Simulation summary

When MgS2TeZn2 (Imm2) (under uniaxial strain of -0.8% in the [100] direction) is calculated with HSE06, the computed smallest direct gap is 2.232 eV.
When NPdTi2 (R3m) is calculated with BLYP, the computed band gap is 0.0 eV.
We ran r2SCAN on BaCaPtSr2 (P4/mmm) and found that its density is 4.249 g/cm³, its mean distance to the nearest neighbour is 3.216 Å, its lattice constant a is 6.070 Å, its lattice constant c is 5.810 Å and its mean distance from the Pt site to its 6 nearest neighbours is 2.992 Å.
When Cd2Zn3S2Te3 (R3m) (+1.6% biaxial strain in the (0001) plane) is calculated with N12, the energy relative to the unstrained cell is 3.286 meV/atom and the mean in-plane stress, positive in tension is 1.432 GPa.
When Co3MoSi4 (R3) is calculated with PET-OMat-S (machine-learned potential), the shear modulus (Hill average) is 86.94 GPa, the Young's modulus (Hill average) is 225.4 GPa, the elastic constant C11 is 297.9 GPa, the elastic constant C12 is 113.0 GPa, the elastic constant C13 is 135.9 GPa and the elastic constant C33 is 292.5 GPa.
We ran GFN1-xTB (tight binding) on Pb6CdTe7 (I4/mmm) (remark: without LO-TO splitting) and found that its highest zone-center phonon frequency is 150 cm-1.
When InSe2V (P-6m2) (+0.75% shear, axes [0001] and [1-100]) is calculated with r2SCAN, the mean distance to the nearest neighbour is 2.594 Å, the shortest distance from Se to its first shell of neighbours is 2.469 Å and the longest distance from Se to its first shell of neighbours is 2.470 Å.
We ran r2SCAN on F6GaNaTl2 (P-3m1) and found that its formation energy is -2.5 eV/atom.